1. ScPtGa (Pnma, No. 62): HSE06 hybrid DFT (remark: not checked against measurements) G/A (ballistic) across (001) 0.387 ×10¹⁵ S/m², G/A (ballistic) across (100) 0.627 ×10¹⁵ S/m², G/A (ballistic) across (010) 0.505 ×10¹⁵ S/m², G/A (ballistic) across (110) 0.592 ×10¹⁵ S/m², G/A (ballistic) across (101) 0.584 ×10¹⁵ S/m², G/A (ballistic) across (011) 0.484 ×10¹⁵ S/m²